Computed values

compound & symmetry & system & theory & result \\
\hline
MgZnSnO4 & Imma & - & DFT (r2SCAN) & low-frequency dielectric constant 9 \\
La$_{2}$Al$_{4}$O$_{9}$ & Pbam & n-type carriers & HSE06 + SOC & absolute Seebeck coefficient S(T = 900 K) at doping level N = 1e+18 cm⁻³ -715 μV/K; absolute Seebeck coefficient S(T = 900 K) at doping level N = 1e+19 cm⁻³ -517 μV/K; absolute Seebeck coefficient S(T = 900 K) at doping level N = 1e+20 cm⁻³ -323 μV/K; absolute Seebeck coefficient S(T = 900 K) at doping level N = 1e+21 cm⁻³ -149 μV/K \\